Q: What does HSE06 ΔSCF on r2SCAN geometries give for Lu on Hf's site next to Sn on Hf's site in monoclinic HfO2 [P21/c] (charge -1, atom: Sn with 7 O at 2.00 to 2.52 Å, part of the defect) (remark: such values missed their lab check, which had only other elements)?
A: The Sn 3d BE shift referenced to the tin-on-hafnium defect with charge 0 is -0.27 eV.

Q: What does r2SCAN+rVV10 on rescaled r2SCAN geometries give for diffusion of interstitial bromine in tantalum (Ta) [Im3̄m] (remark: not checked against measurements)?
A: The Em (3D diffusion, without ZPE) is 0.71 eV and the migration energy Em for three-dimensional diffusion including r2SCAN ZPE is 0.69 eV.

Task: estimate the transition-state theory on r2SCAN+rVV10 result for one N2 molecule in CaMgSi₂O₆ (amorphous) (at one cell's bottleneck, in a ring of 2 Mg, 4 Si and 6 O atoms, centred 1.74 Å from the nearest atom of the undisturbed glass, closest contact N to Mg 2.38 Å) (remark: not checked against measurements; a learned potential made the glass; bonds of the glass change; uncertain by an order of magnitude or more; a real film may be far more permeable).
Answer: decadic logarithm of the gas permeability coefficient in mol·m⁻¹·s⁻¹·Pa⁻¹ for that cell at infinite dilution and 25 °C -48.8, decadic logarithm of the gas permeability coefficient in mol·m⁻¹·s⁻¹·Pa⁻¹ for that cell at infinite dilution and 200 °C -36.4, decadic logarithm of the gas permeability coefficient in mol·m⁻¹·s⁻¹·Pa⁻¹ for that cell at infinite dilution and 400 °C -30.1 and decadic logarithm of the gas permeability coefficient in mol·m⁻¹·s⁻¹·Pa⁻¹ for that cell at infinite dilution and 900 °C -23.6

Task: estimate the PBEsol (partly with r2SCAN force constants) + T-matrix and Boltzmann transport result for boron in an interstitial position (Bᵢ) in indium gallium zinc oxide (ZnInGaO₄) [R3m] (ordered model, charge +3, no free-carrier scattering, averaged over directions) (remark: the same calculation in r2SCAN missed its lab check on dopants that give free carriers; the defect's scattering is probably a little low; the real, disordered material conducts heat much less well).
Answer: phonon thermal conductivity at 300 K and a defect density of 1 × 10¹⁷ cm⁻³ 22.7 W/m·K, phononic thermal conductivity at 300 K with 1 × 10¹⁸ defects per cubic centimeter 22.4 W/m·K, 300 K lattice thermal conductivity at a defect density of 1E19 cm-3 20.1 W/m·K and κL at 300 K with 1 × 10²⁰ defects/cm³ 12.8 W/m·K

Task: estimate the DD-PBE0 result for Cl on O's site in amorphous Ga-Zn oxide (Ga:Zn = 5:1) (Fermi level at the conduction band minimum, against ½Cl2 and ½O2) (remark: a learned potential made the glass; not checked against measurements).
Answer: formation energy spread (1σ) over sites at charge +1 0.61 eV and formation energy spread (1σ) over sites at charge -1 0.80 eV

Task: estimate the rev-vdW-DF2//r2SCAN+rVV10 result for the reaction Sc* + 3 F* + 3 C2H6(g) → Sc vacancy + Sc(C2H5)3(g) + 3 HF(g) at a top Sc atom (originally bonded to 5 F) on ScF3(100) at its fivefold site (1.62 nm² cell) (remark: r2SCAN+rVV10 missed its lab check on which materials etch; includes a rearrangement of the surface; the vacancy's form may be peculiar to r2SCAN+rVV10).
Answer: energy of the overall reaction per atom removed 12.91 eV

Q: What does DFT (r2SCAN) give for an H on metal at an O vacancy holding one H (charge +1) in amorphous oxide of In and Ga in the atomic ratio 1:2 (remark: such values missed their lab check, which had only other elements; a learned potential made the glass; some sites aren't minima in HSE06; some sites include a lasting rearrangement of the glass)?
A: The avg. absolute ²H QCC (C_Q, 24 sites) is 0.069 MHz, the minimum magnitude of the ²H quadrupolar coupling constant C_Q over 24 sites is 0.040 MHz, the largest ²H NMR quadrupolar coupling magnitude C_Q in a set of 24 sites is 0.097 MHz, the 1σ variation over 24 sites in the unsigned ²H NMR quadrupolar coupling C_Q is 0.016 MHz, the average of abs(C_Q) for hydrogen-2 over the 5 sites where it is bound to 1 Ga is 0.077 MHz and the average of abs(C_Q) for hydrogen-2 over the 6 sites where it is bound to 2 Ga is 0.070 MHz.

Q: What does PBEsol on r2SCAN+rVV10 geometries give for a hexagonal wurtzite Al₀.₆₇Sc₀.₃₃N(0001) slab between the Ti-terminated (111) surfaces of two TiN electrodes shorted together (8 cation planes thick, ordered alloy with zigzag chains of the rarer cation, rock-salt TiN strained to fit the film, abrupt single-domain model, with W in place of the metal of the electrode's first plane at its top interface, polarized away from the top interface) (remark: not checked against measurements; the electrode is strained by up to 5.6%; an electrode reconstructed)?
A: The shift of the top interface's electron barrier from the unmodified interface's is -0.02 eV.